Calculated properties

Within r2SCAN, PbAg$_{2}$GeTe$_{4}$ in Ama2, no. 40 (biaxially strained by -1.6% in the (001) plane) is found to have an a-axis length of 11.01 angstrom, a cell length b of 11.26 angstrom, a cell parameter along the c axis of 8.056 angstrom, a volumetric mass density of 6.688 g cm⁻³, an average nearest-neighbor distance of 2.702 angstrom and a minimum first-shell coordination distance d$_{min}$ of Pb of 3.158 angstrom.
Within PBEsol, L10 FeNi (biaxially strained by +2% in the (001) plane) is found to have an a-axis length of 2.522 angstrom, a cell parameter along the c axis of 3.454 angstrom, a volumetric mass density of 8.654 g cm⁻³, an average nearest-neighbor distance of 2.483 angstrom, a minimum first-shell coordination distance d$_{min}$ of Fe of 2.483 angstrom and a longest Fe bond length in the first coordination shell of 2.522 angstrom. Experiment gives unstrained FeNi (tetrataenite, P4/mmm) a density of 8.275 g/cm³ (calculated from cell). Experiment gives unstrained FeNi (tetrataenite, tetraauricupride type, P4/mmm) a = 2.533, c = 3.582 Å (primitive tetragonal cell, Z=1).
Within PBE, CdFe$_{5}$O$_{8}$ in F-43m, no. 216 (6 GPa) is found to have an a-axis length of 8.525 angstrom, a volumetric mass density of 5.572 g cm⁻³, an average nearest-neighbor distance of 1.977 angstrom, a minimum first-shell coordination distance d$_{min}$ of Cd of 2.089 angstrom, a longest Cd bond length in the first coordination shell of 2.089 angstrom and a dilatation ΔV/V of -3.500 %.
Within PBE, diplatinum silicide in P6$_{3}$/mmc, no. 194 (10 GPa) is found to have an a-axis length of 4.074 angstrom, a volumetric mass density of 16.06 g cm⁻³, an average nearest-neighbor distance of 2.499 angstrom and an average Pt-site bond length (first coordination sphere) of 2.774 angstrom. Measurements on Pt2Si (α, ZrH2 type, I4/mmm) at ambient pressure find a density of 15.196 g/cm³ (at 34 at.% Si, X-ray density).